DFT results

formula	space group	theory	result
monoclinic Cs2Bi2PaTe6	C2/m	r2SCAN+rVV10	absolute value of the spin moment μ_S at the Pa site (SOC included) 0.98 Bohr magnetons
AcNiRhO6	P312	r2SCAN+U	absolute value of the spin moment μ_S at the Rh site (SOC included) 0.85 Bohr magnetons
trigonal RbBiVI6	P312	r2SCAN+U+rVV10	absolute value of the spin moment μ_S at the V site (SOC included) 2.69 Bohr magnetons
monoclinic K5AmO6	C2/m	r2SCAN	absolute value of the spin moment μ_S at the Am site (SOC included) 0.23 Bohr magnetons; net spin magnetic moment including spin–orbit interaction 0.38 μB per formula unit
Hf2TiAuN	P4/mmm	r2SCAN	absolute value of the spin moment μ_S at the Ti site (SOC included) 0.47 Bohr magnetons
trigonal BiMnSbO6	P-31c	r2SCAN+U	absolute value of the spin moment μ_S at the Mn site (SOC included) 2.63 Bohr magnetons
orthorhombic FrCoFeF6	Imma	r2SCAN+U	absolute value of the spin moment μ_S at the Co site (SOC included) 2.61 Bohr magnetons; absolute value of the spin moment μ_S at the Fe site (SOC included) 4.07 Bohr magnetons; net spin magnetic moment including spin–orbit interaction 2.00 μB per formula unit
cubic ScHfFe4	F-43m	r2SCAN	absolute value of the spin moment μ_S at the Sc site (SOC included) 0.65 Bohr magnetons; absolute value of the spin moment μ_S at the Hf site (SOC included) 0.72 Bohr magnetons; absolute value of the spin moment μ_S at the Fe site (SOC included) 2.48 Bohr magnetons; net spin magnetic moment including spin–orbit interaction 7.02 μB per formula unit